* gas-phase ion-pair formation e⁻ + GeH3(NEt2) → GeH3⁻ + NEt2⁺ (rearranged) + e⁻: ωB97M-V//ωB97X-D3(BJ) (remark: not checked against measurements) minimum energy thermochemically required for the reaction at 0 K 6.38 eV
* neutral loss of NH2 on electron ionization of gaseous Mo(NH2)3 (products: Mo(NH2)2⁺ + NH2 + 2 e⁻): PBE0-D3(BJ)//ωB97X-D3(BJ) (remark: not checked against measurements) minimum energy thermochemically required for the reaction at 0 K 10.34 eV
* electron-impact ion-pair formation from gas-phase (SiH3)2O giving SiH2(OSiH3)⁺ and H⁻: PBE0-D3(BJ)//ωB97X-D3(BJ) (remark: not checked against measurements) minimum energy thermochemically required for the reaction at 0 K 10.33 eV
* Cl⁻ + Al(CF3)Cl⁺ (rearranged) ion-pair channel of gas-phase Al(CF3)Cl2 under electron impact: B2GP-PLYP-D3(BJ)//ωB97X-D3(BJ) (remark: not checked against measurements) minimum energy thermochemically required for the reaction at 0 K 7.80 eV
* the gas-phase dissociative ionization e⁻ + AlBr3(NHMe2) → AlBr2(NHMe2)⁺ + Br + 2 e⁻: ωB97M-V//ωB97X-D3(BJ) (remark: not checked against measurements) minimum energy thermochemically required for the reaction at 0 K 10.36 eV
* gas-phase dissociative electron attachment e⁻ + TiH(NHMe)3 → TiH(NHMe)2⁻ + NHMe: ωB97M-V//ωB97X-D3(BJ) (remark: not checked against measurements) minimum energy thermochemically required for the reaction at 0 K 3.26 eV
* gas-phase reaction e + WO2H → W(O)H + O⁺ + 2e: B2GP-PLYP-D3(BJ)//ωB97X-D3(BJ) (remark: not checked against measurements) minimum energy thermochemically required for the reaction at 0 K 21.22 eV
* the gas-phase ion-pair formation e⁻ + RhBr(CO)2 → Rh(CO)2⁺ + Br⁻ + e⁻: ωB97M-V//ωB97X-D3(BJ) (remark: not checked against measurements; a ground state's spin is unsure) minimum energy thermochemically required for the reaction at 0 K 7.52 eV
* gas-phase ion-pair formation e⁻ + SnMe2Br → SnMe2⁺ + Br⁻ + e⁻: r2SCAN-D4//ωB97X-D3(BJ) (remark: not checked against measurements) minimum energy thermochemically required for the reaction at 0 K 6.90 eV
* gas-phase dissociative ionization e⁻ + Ru(CO)3(tBu-dad) → Ru(CO)2(tBu-dad)⁺ + CO + 2 e⁻, tBu-dad: 1,4-di-tert-butyl-1,4-diazabutadiene: ωB97M-V//ωB97X-D3(BJ) (remark: not checked against measurements; far from the other functionals) minimum energy thermochemically required for the reaction at 0 K 6.80 eV
* gas-phase electron-impact dissociative ionization RhF2(OH) + e⁻ → OH⁺ + RhF2 + 2e⁻: PBE0-D3(BJ)//ωB97X-D3(BJ) (remark: not checked against measurements) minimum energy thermochemically required for the reaction at 0 K 14.94 eV
* gas-phase ion-pair formation e⁻ + MeOCH2CH2OMe → CH3OCH2CH2⁺ (rearranged) + OCH3⁻ + e⁻, parent molecule: 1,2-dimethoxyethane: B2GP-PLYP-D3(BJ)//ωB97X-D3(BJ) (remark: not checked against measurements) minimum energy thermochemically required for the reaction at 0 K 7.92 eV